With HSE06 (partly with r2SCAN force constants) + T-matrix, we obtain for Ir on Si's site in 3C-SiC in F-43m (charge +1) (remark: not checked against measurements; the defect's scattering is probably a little low; a weak resonance can come from the cell's size; from a small supercell, whose images affect the defect strongly) a resonant phonon-scattering frequency of 3.5 THz.